Calculated properties

At the DFT-HSE06 level, Ga_Si near the SiO₂/GaN polar-face interfaces (2.0 Å into the amorphous SiO2 from interface 1, the Ga face, (0001), of GaN against SiO2, at a site bonded to 4 O) (remark: one site in one model; involves a charge at which the stack's own anions bond to each other; this method missed its lab check) shows a defect transition level (+1/0) above EV of GaN of 0.47 eV, a (+1/0) charge transition level below the CBM of GaN of 2.74 eV, a (+1/0) charge transition level above the a-SiO₂ VBM of 1.52 eV and a thermodynamic transition level (+1/0), energy below the conduction band minimum of amorphous SiO₂ of 5.95 eV.
At the DFT-HSE06 level, substitutional Mg on the Ga site near the interface of Al₂O₃ on GaN(0001) (3.5 Å into the GaN from interface 1, the Ga face, (0001), of GaN against Al2O3) (remark: one site in one model; involves a charge at which the stack's own anions bond to each other; this method missed its lab check) shows a defect transition level (+1/-1) above EV of GaN of 0.45 eV.
At the HISS level, an N vacancy with added H near the interface of Si3N4 on the polar faces of GaN (3.9 Å into the GaN from interface 1, the Ga face, (0001), of GaN against Si3N4) (remark: one site in one model; a metastable level in HSE06; the same calculation in HSE06 missed its lab check) shows a defect transition level (+1/0) above EV of GaN of 2.27 eV.
At the DFT-HSE06 level, the H-decorated V_O near the interface between HfO₂ and GaN(0001) (0.8 Å into the amorphous HfO2 from interface 1, the Ga face, (0001), of GaN against HfO2) (remark: one site in one model; one charge is only metastable; includes a wider rearrangement of the stack; this method missed its lab check) shows a defect transition level (+1/0) above EV of GaN of 4.51 eV.
According to DFT-r2SCAN, Ga vacancy near the pseudomorphic Al₀.₅Ga₀.₅N/GaN(0001) interface (3.5 Å into the Al0.5Ga0.5N from interface 2, the N face, (000-1), of GaN against Al0.5Ga0.5N, at a site bonded to 4 N) (remark: one site in one model; the same calculation in HSE06 missed its lab check) has a defect transition level (0/-1) above EV of GaN of 0.76 eV, a defect transition level (-1/-2) above EV of GaN of 1.20 eV and a defect transition level (-2/-3) above EV of GaN of 1.54 eV.